Simulation summary

Pt$_{6}$TaGeSi (No. 174) was studied in DFT-LDA, where its electronic density of states near the Fermi level (within about 0.2 eV) equals 0.339 states/eV per atom.
Within DFT (PBEsol), AgTiCo$_{6}$C$_{2}$ (No. 123) is found to have an electronic density of states near the Fermi level (within about 0.2 eV) of 0.773 states/eV per atom, a spin polarization around the Fermi energy of -51.73 %, a maximum local spin moment of 0.960 Bohr magnetons, a G$_{VRH}$ of 105.6 GPa, a polycrystalline Young's modulus (Hill) of 277.5 GPa and a C$_{11}$ of 459.9 GPa.
Li$_{5}$ZrNAs$_{2}$ (No. 123) was studied in DFT (PBEsol) (remark: doubtful: the k-mesh, or the interpolation on it, may be too coarse), where its electronic density of states near the Fermi level (within about 0.2 eV) equals 0.108 states/eV per atom.
Rh$_{2}$MnSi (No. 225) was studied in DFT-LDA, where its electronic density of states near the Fermi level (within about 0.2 eV) equals 0.552 states/eV per atom, its mean magnitude of the group velocity on the Fermi surface equals 3.465 10⁵ m/s, its spin polarization around the Fermi energy equals -10.18 % and its maximum local spin moment equals 3.419 Bohr magnetons.
LiAg2Ga (Fm-3m) was studied in DFT (PBEsol), where its electronic density of states near the Fermi level (within about 0.2 eV) equals 0.267 states/eV per atom and its mean magnitude of the group velocity on the Fermi surface equals 12.30 10⁵ m/s.
Within DFT (PBE), Ta$_{2}$NbN$_{3}$ (No. 189) is found to have an electronic density of states near the Fermi level (within about 0.2 eV) of 0.122 states/eV per atom.
TiW (Cmmm) (-1% biaxial strain in the (001) plane) was studied in WC, where its electronic density of states near the Fermi level (within about 0.2 eV) equals 1.376 states/eV per atom and its mean magnitude of the group velocity on the Fermi surface equals 4.127 10⁵ m/s.
FeRhPtAl (No. 47) was studied in DFT (PBEsol), where its electronic density of states near the Fermi level (within about 0.2 eV) equals 0.821 states/eV per atom, its mean magnitude of the group velocity on the Fermi surface equals 2.834 10⁵ m/s, its spin polarization around the Fermi energy equals -69.59 % and its maximum local spin moment equals 2.990 Bohr magnetons.
An isolated sheet of TaMoSeTe$_{3}$ was studied in rev-vdW-DF2, where its electronic density of states near the Fermi level (within about 0.2 eV) equals 0.762 states/eV per atom.
Cd$_{2}$Bi (No. 191) was studied in r2SCAN meta-GGA (remark: doubtful), where its electronic density of states near the Fermi level (within about 0.2 eV) equals 0.438 states/eV per atom and its mean magnitude of the group velocity on the Fermi surface equals 9.895 10⁵ m/s.
LiAu (No. 141) was studied in DFT (PBEsol), where its electronic density of states near the Fermi level (within about 0.2 eV) equals 0.314 states/eV per atom, its mean magnitude of the group velocity on the Fermi surface equals 7.921 10⁵ m/s and its ΔE relative to the CsCl-type structure equals 46.40 meV/atom.
Within r2SCAN+rVV10, Sr$_{2}$ZrRuO$_{6}$ (No. 87) is found to have an electronic density of states near the Fermi level (within about 0.2 eV) of 0.276 states/eV per atom, a spin polarization around the Fermi energy of -100 % and a maximum local spin moment of 1.492 Bohr magnetons.
D023 ZrAl$_{3}$ (external pressure of 7.5 GPa) was studied in DFT-LDA, where its electronic density of states near the Fermi level (within about 0.2 eV) equals 0.252 states/eV per atom.
Within r2SCAN meta-GGA, an isolated sheet of NiSe is found to have an electronic density of states near the Fermi level (within about 0.2 eV) of 1.206 states/eV per atom.
Within DFT-LDA, Na$_{3}$Pb$_{2}$ (No. 12) (sheared by +4.5% between the [001] and [010] axes) (remark: doubtful) is found to have an electronic density of states near the Fermi level (within about 0.2 eV) of 0.303 states/eV per atom.
Within revPBE, W2Ti2Si3Ge (Pmm2) (+1% biaxial strain in the (010) plane) is found to have an electronic density of states near the Fermi level (within about 0.2 eV) of 0.445 states/eV per atom, an elastic strain energy of 2.102 meV/atom and a half-trace of the in-plane stress tensor (compression negative) of 2.124 GPa.